Simulation summary

MgSc4Ag5 [P4/mmm], neutral silver monovacancy (site 2 of 3), 40-atom supercell; SOGGA11; N(E) within ~0.4 eV of E_F: 0.835 states/eV per atom
Sc3In2Te6 [C2/m], Cd substituting for In, 1 in 6; PBEsol; N(E) within ~0.4 eV of E_F: 0.261 states/eV per atom
RuO2 [Pa-3]; revTPSS; N(E) within ~0.4 eV of E_F: 0.537 states/eV per atom
La4Pd3Ag [Pmm2], lithium-on-palladium substitution (site 1 of 3), site fraction 1/12; HSE06; N(E) within ~0.4 eV of E_F: 0.685 states/eV per atom
Ba5TaN4F2 [Cm]; HSE06; N(E) within ~0.4 eV of E_F: 0.166 states/eV per atom
Ge5Si5C2 [P1], neutral Li interstitial, 48-atom cell; GFN1-xTB (tight binding); N(E) within ~0.4 eV of E_F: 0.159 states/eV per atom
Mg6RhIn2 [P31m], neutral rhodium-on-indium antisite, 54-atom supercell; rev-vdW-DF2; N(E) within ~0.4 eV of E_F: 0.383 states/eV per atom
Pd7Te [Fm-3m], neutral tellurium monovacancy, 32-atom supercell; SG4; N(E) within ~0.4 eV of E_F: 1.281 states/eV per atom
Y2NiPdSi [Cm]; LDA; N(E) within ~0.4 eV of E_F: 0.689 states/eV per atom
In3AlN2P2 [Pmm2], neutral P-on-Al antisite, 32-atom cell; BEEF-vdW; N(E) within ~0.4 eV of E_F: 0.096 states/eV per atom
La3Ga [P63/mmc], silicon-on-gallium substitution, site fraction 1/6; r²SCAN+SOC; N(E) within ~0.4 eV of E_F: 0.969 states/eV per atom
La4Zn8InGa3 [Fmm2]; PBEsol; N(E) within ~0.4 eV of E_F: 0.452 states/eV per atom; mixing energy relative to LaZn2In and LaZn2Ga in the Pmma structure: 8.202 meV/atom
IrCoNi4Al6 [I4mm]; LDA; N(E) within ~0.4 eV of E_F: 0.482 states/eV per atom
ZrTi2Al5 [I4/mmm]; HSE06; N(E) within ~0.4 eV of E_F: 0.368 states/eV per atom
Sc2Ir [Fd-3m], Ti substituting for Sc (6-fold site), 1 in 16; HISS; N(E) within ~0.4 eV of E_F: 0.681 states/eV per atom
Mo2NiAl9 [P1], neutral Al vacancy (site 4 of 5), 36-atom cell; r²SCAN+rVV10; N(E) within ~0.4 eV of E_F: 0.446 states/eV per atom